Simulation summary

## intermetallic ZrIrPtCu (Pmmm, no. 47)
isotropic Eliashberg theory in PBEsol results
isotropic Eliashberg T_c: 0.0 K

## cesium rubidium hydride (CsRbH2) (P4/mmm, no. 123), start: HSE06
derived from G0W0@HSE06 results
one-shot GW bandgap correction ΔE_g on top of HSE06: 1.74 eV

## lithium calcium nitride (LiCaN) (Pnma, no. 62)
r2SCAN results
volume: 14.1 A^3/atom

## UAuAl (Pnma)
r2SCAN results
volumetric mass density: 12.01 g cm⁻³
decomposition energy (negative if stable): 15 meV atom⁻¹
cohesive energy E_c: 4.59 eV/atom
DOS(E_F): 0.86 per eV per atom

## lithium thallium oxide (Li3TlO2) (C2, no. 5)
r2SCANh results
magnetization M: 0.00 μ_B/atom

## magnesium nickel oxide (Mg3NiO4) (Pm-3m, no. 221)
r2SCAN results
magnetization M: 0.00 μ_B/atom

## As2Ca2CuSbZn2 (P6_3/mmc, no. 194)
HSE06 results
ΔE_f: -0.76 eV/atom

## Cl4Cr2NiS2 (P-1, no. 2)
r2SCAN results
conduction band edge spin splitting: 0.94 eV

## Zr6AuPb (Pm-3)
r2SCAN results
ΔE_f: -0.32 eV/atom

## AgFPbSe (R-3m, no. 166)
HSE06 results
calculated smallest direct band-gap energy E_g,dir: 2.15 eV

## Lu(OH)3 (P1)
r2SCAN+D4 results
volumetric mass density: 5.46 g cm⁻³
decomposition energy (negative if stable): 44 meV atom⁻¹

## MgRb2S4Si (I-42d, no. 122)
HSE06 results
calculated smallest direct band-gap energy E_g,dir: 3.77 eV

## calcium bismuth hydride (Ca2BiH) (P4/nmm, no. 129)
r2SCAN+rVV10 results
magnetization M: 0.00 μ_B/atom

## FFeO (P31m, no. 157)
r2SCAN+U results
energy of the FM state above the lowest magnetic order (collinear or noncollinear): 232 meV per magnetic atom

## thallium nickel fluoride (Tl3NiF5) (Pmm2, no. 25)
r2SCAN+U results
calculated smallest direct band-gap energy E_g,dir: 3.36 eV

## LuSc2Hf6 (R3m)
r2SCAN results
remark: the magnetic order is undecided
maximum local magnetic moment: 0.31 μB
net magnetization: 0.08 T
spin polarization ratio at the Fermi energy (absolute value): 17 %
energetic preference for ferromagnetism over the lowest-lying alternative ordering: 0.0 meV per magnetic atom

## lead nickel palladium fluoride (PbNiPdF6) (P2_1, no. 4)
r2SCAN+U results
ΔE_f: -2.04 eV/atom

## yttrium thorium tungsten nitride (YThW2N6) (I-42m, no. 121)
r2SCAN results
volumetric mass density: 10.58 g cm⁻³
cohesive energy E_c: 6.70 eV/atom
DOS(E_F): 0.16 per eV per atom

## heterosite FeO4P
r2SCAN+U results
ΔE_f: -2.19 eV/atom
experiment: formation enthalpy -299.6 kcal/mol (heterosite)

## manganese oxide (MnO2) (P-3m1, no. 164)
r2SCAN+U results
ΔE_f: -1.76 eV/atom
experiment: MnO2 (phase not stated): formation enthalpy -520 kJ/mol (298 K)

## AgAuSe3 (C2/c), no spin
r2SCAN+rVV10 results
volumetric mass density: 7.45 g cm⁻³
cohesive energy E_c: 2.95 eV/atom

## Bi2Ca4S5Se2 (R-3m, no. 166)
r2SCAN results
volume: 25.6 A^3/atom

## lanarkite (O5Pb2S)
PBE results
magnetization M: 0.00 μ_B/atom

## yttrium uranium oxide (YUO4) (R-3m, no. 166)
PBE results
maximum local magnetic moment: 0.87 μB
net magnetization: 0.15 T
spin polarization ratio at the Fermi energy (absolute value): 100 %
energetic preference for ferromagnetism over the lowest-lying alternative ordering: 0.0 meV per magnetic atom

## lanthanum cadmium selenide (La2CdSe4) (I-42d, no. 122)
HSE06+D3 results
magnetization M: 0.00 μ_B/atom

## silver zinc fluoride (AgZnF5) (P-1, no. 2)
r2SCAN results
calculated energy gap: 0.83 eV

## C6MgN6Pt (Fm-3m, no. 225)
r2SCAN+rVV10 results
calculated smallest direct band-gap energy E_g,dir: 5.99 eV

## Al2Mn8Si2V3W (P4/mmm, no. 123), double counting: fixed, kelvin: 600
PBEsol+DMFT at 600 K with a fixed double counting, paramagnetic results
calculated paramagnetic-phase band gap from dynamical mean-field theory: 0.0 eV
DMFT mass enhancement: 2.0
linear specific-heat coefficient γ (DMFT, per f.u.): 86.9 mJ/(mol K²)
maximum single-axis long-lived local moment of the paramagnetic phase from DMFT: 0.9 μB
max. local √⟨m_z²⟩ (DMFT): 2.20 μB

## CsCrSnCl6 (F-43m)
r2SCAN+U results
maximum local magnetic moment: 2.84 μB
net magnetization: 0.00 T
energetic preference for ferromagnetism over the lowest-lying alternative ordering: -15 meV per magnetic atom

## ytterbium cadmium germanide (YbCdGe) (P-62m, no. 189)
r2SCAN results
ΔE_f: -0.60 eV/atom

## GeLu2MoO8 (I-4, no. 82)
r2SCAN results
volumetric mass density: 7.81 g cm⁻³
decomposition energy (negative if stable): -21 meV atom⁻¹
cohesive energy E_c: 6.28 eV/atom

## CrF2H (C2/c, no. 15)
r2SCAN+U results
volume: 11.0 A^3/atom